First-principles data

compound; system; functional; remark; infrared band strength per cell, summed over the two in-plane axes [km/mol]
Si(111), with one H on each top Si atom; band of the symmetric Hf-Cl stretch of Cl bonded to Hf (one mode per cell) at the reacting site after the step Si-H* + HfCl4 → Si-HfCl3* + HCl, 1.2 nm² cell; PBEsol; "not checked against measurements; the product may have lower forms; rough, from few k-points"; 0.0